Computed values

* W3ReS8 (space group #25), -1.2% uniaxial deformation along [001]: DFT (LDA) density of states within about 0.4 eV of the Fermi energy 0.228 states/eV per atom
* Na2IrO3 (space group C2/m), -4.5% biaxial strain in the (001) plane: DFT (LDA) density of states within about 0.4 eV of the Fermi energy 0.564 states/eV per atom, spin polarisation near the Fermi level -19.83 %, max. atomic spin moment ms 0.379 Bohr magnetons [measured: unstrained Na2IrO3 (C2/m): ordered moment 0.22 μB (for Ir, zigzag order, neutron diffraction)]
* Ta5NbC6 (space group #174), fixed Ta5NbN6 cell: DFT-PBE density of states within about 0.4 eV of the Fermi energy 0.560 states/eV per atom
* NiPt (space group #166), (11-20)-layered antiferromagnetic order: DFT-PBEsol (remark: doubtful) density of states within about 0.4 eV of the Fermi energy 1.822 states/eV per atom
* Zr4Al3C6 (space group #194): AM05 density of states within about 0.4 eV of the Fermi energy 0.097 states/eV per atom
* AgCu3O8 (space group #38): revPBE+D3(BJ) density of states within about 0.4 eV of the Fermi energy 0.580 states/eV per atom
* NbWMo2Se8 (space group #25): GFN1-xTB (tight binding) density of states within about 0.4 eV of the Fermi energy 0.314 states/eV per atom, GH 25.63 GPa, Hill-averaged Young's modulus 65.61 GPa, Voigt-Reuss-Hill Poisson ratio ν_VRH 0.280
* LiGaVS4 (space group #74), ε_biax = +2% in the (100) plane: DFT-PBEsol density of states within about 0.4 eV of the Fermi energy 0.448 states/eV per atom, spin polarisation near the Fermi level 60.70 %, max. atomic spin moment ms 0.947 Bohr magnetons, strain energy Es 4.527 meV/atom, mean in-plane normal stress in the tension-positive convention 1.942 GPa
* MnZn3 (space group #123): DFT-PBEsol density of states within about 0.4 eV of the Fermi energy 0.423 states/eV per atom, max. atomic spin moment ms 2.689 Bohr magnetons [measured: MnZn3 (α): ordered moment 2.5 μB (for Mn, neutron diffraction)]
* Ag2CuSn (space group #156): LAK (remark: doubtful) density of states within about 0.4 eV of the Fermi energy 0.344 states/eV per atom
* Ti2NbN3 (space group #65): DFT (LDA) density of states within about 0.4 eV of the Fermi energy 0.412 states/eV per atom
* Ga3O4 (space group #74), fixed Al3O4 cell: DFT-PBEsol density of states within about 0.4 eV of the Fermi energy 0.171 states/eV per atom
* TiW2NbO8 (space group #47): DFT-PBE density of states within about 0.4 eV of the Fermi energy 0.469 states/eV per atom
* Pb3HfNb2O9 (space group #65), ε_biax = +1% in the (001) plane: WC density of states within about 0.4 eV of the Fermi energy 0.312 states/eV per atom, strain energy Es 3.269 meV/atom, mean in-plane normal stress in the tension-positive convention 3.692 GPa
* W6C5 (space group #12), +0.5% uniaxial deformation along [100]: DFT (LDA) density of states within about 0.4 eV of the Fermi energy 0.342 states/eV per atom, strain energy Es 0.428 meV/atom, σ_uniaxial (tensile > 0) 2.669 GPa
* Ti2NbAlC2 (space group #156), under an applied pressure of 12 GPa: DFT-PBEsol density of states within about 0.4 eV of the Fermi energy 0.313 states/eV per atom